Calculated properties

binary-encounter-Bethe (BEB) theory on G0W0 levels//ωB97X-D3(BJ) predicts that gaseous Rh(CO)(N2) (name: carbonyl(dinitrogen)rhodium) (remark: not checked against measurements) has a total electron-impact ionization cross section at 50 eV of 12.1 Å², a total electron-impact ionization cross section at 70 eV of 12.9 Å², a total electron-impact ionization cross section at 100 eV of 12.9 Å², a total electron-impact ionization cross section at 200 eV of 10.8 Å², a total electron-impact ionization cross section at 500 eV of 6.60 Å² and a total electron-impact ionization cross section at 1000 eV of 4.07 Å². binary-encounter-Bethe (BEB) theory on G0W0 levels//ωB97X-D3(BJ) predicts that gaseous Ca(allyl)2 (name: bis(allyl)calcium) (remark: not checked against measurements) has a total electron-impact ionization cross section at 50 eV of 20.1 Å², a total electron-impact ionization cross section at 70 eV of 20.6 Å², a total electron-impact ionization cross section at 100 eV of 19.5 Å², a total electron-impact ionization cross section at 200 eV of 14.9 Å², a total electron-impact ionization cross section at 500 eV of 8.48 Å² and a total electron-impact ionization cross section at 1000 eV of 5.08 Å². binary-encounter-Bethe (BEB) theory on G0W0 levels//ωB97X-D3(BJ) gives gaseous Ta(NtBu) (name: (tert-butylimido)tantalum) (remark: not checked against measurements) a total electron-impact ionization cross section at 50 eV of 20.6 Å², a total electron-impact ionization cross section at 70 eV of 21.0 Å², a total electron-impact ionization cross section at 100 eV of 20.0 Å², a total electron-impact ionization cross section at 200 eV of 15.4 Å², a total electron-impact ionization cross section at 500 eV of 8.88 Å² and a total electron-impact ionization cross section at 1000 eV of 5.34 Å². binary-encounter-Bethe (BEB) theory on G0W0 levels//ωB97X-D3(BJ) gives gaseous TaEtCl3 (name: trichloro(ethyl)tantalum) (remark: not checked against measurements) a total electron-impact ionization cross section at 50 eV of 20.5 Å², a total electron-impact ionization cross section at 70 eV of 21.3 Å², a total electron-impact ionization cross section at 100 eV of 20.4 Å², a total electron-impact ionization cross section at 200 eV of 15.8 Å², a total electron-impact ionization cross section at 500 eV of 9.09 Å² and a total electron-impact ionization cross section at 1000 eV of 5.46 Å².